First-principles data

At the RPBE on rescaled rev-vdW-DF2 geometries level, substitutional Cu at the Nb site 4.1 Å below the Si-terminated NbSi₂(10-12) surface (remark: the same calculation in rev-vdW-DF2 missed its lab check on pure metals) shows a reaction energy ΔE for host + Cu(s) → Cu-substituted host + Nb(s) of 3.23 eV.
According to B2GP-PLYP-D3(BJ)//ωB97X-D3(BJ), gaseous IrS3 (name: iridium trisulfide) (remark: not checked against measurements; lacks the spin-orbit correction) has an adiabatic ionization potential with rearrangement of the cation of 9.32 eV.
According to LAK, C on O's site in a stack of amorphous Al₂O₃ between Mo(110) electrodes (interface 1, a-Al₂O₃ side, 7.9 Å from the electrode's surface plane, site bonded to 3 Al, 8.9×10¹³ /cm²) (remark: one site in one model; includes another atom's leaving its site; unstable Bader basins) has a number of electrons donated to the metal gate by the defect, Bader partitioning of -0.02 and a Bader effective charge of the C atom (negative = electrons gained) of -1.85 e.
According to LAK on r2SCAN geometries, an O atom (neighbours Zn at 1.91 Å (which has 3 O), Zn at 1.98 Å (4 O), Zn at 1.98 Å (4 O), Zn at 2.07 Å (4 O); 3.52 Å from the defect) at an O vacancy (charge +1; the missing O was bonded to 1 In and 2 Zn; nearest metals Zn at 1.9 Å, Zn at 1.9 Å, In at 2.3 Å, Zn at 2.8 Å and Zn at 3.1 Å) in amorphous 5:1:6 indium-gallium-zinc oxide (remark: a learned potential made the glass; it may ionize in a larger cell; this form is never the stable one in HSE06) has an integrated s spin density within the atom's PAW sphere of 0.003 electrons and a p-orbital spin population in the atom's PAW sphere of 0.033 electrons.
According to ωB97M-V//ωB97X-D3(BJ), the gas-phase dissociation SiClI3⁺ (rearranged) → SiI3 + Cl⁺ (remark: not checked against measurements) has a reaction energy for dissociation at 0 K of 8.05 eV.
At the PBEsol ΔSCF on r2SCAN+rVV10 geometries level, a C atom (in C2H6N; bonded to 3 H and N; one of 2 alike) of reacted Sn(NMe2)4 (split into C6H18N3Sn (on Si) and C2H6N (on Si)) on H/Si(100)-(2×1) (1 ML, one H per dimer atom) (adsorption density 0.85 nm⁻²) (remark: not checked against measurements; other products may be lower) shows a ΔEB(C 1s) vs. gas-phase Sn[N(CH3)2]4 (C bonded to 3 H and N) of -1.23 eV.
According to ωB97M-V/C-PCM//B3LYP-D4, the wet-etch step in which aqueous HF breaks the Si-O bond of the arsenic-doped oxide model SiF₃-OAs(OH)₂ (3 added explicit waters, c(etchant) = 1 mol/L, along the associative path) (remark: this method missed its lab check; in ωB97M-V/SMD it lies below a neighboring minimum, so is no barrier from that side) has a Gibbs free energy of TS3 (H transfer) relative to the separated reactants at 25 °C of 8.6 kJ/mol and a free energy of the H-transfer transition state TS4 relative to the isolated reactants at 25 °C of 15.3 kJ/mol.
At the PBE0-D3(BJ) on r2SCAN+rVV10 geometries level, one H2 molecule in a-SiO₂ (1 OH per 6 Si, Si₃₆O₇₅H₆ supercell) (site of lowest insertion energy in one supercell, nearest atom of the unperturbed glass 3.18 Å from its center, tightest contact H–O 2.96 Å) (remark: not checked against measurements; the glass is a bond-switching model) shows a solution energy (relative to the free gas, negative if bound) of -0.16 eV.